Computed values

At the r²SCAN+rVV10 level, a sheet of GeCr₂SiSe₆ shows a maximum site-projected spin moment of 2.966 μB.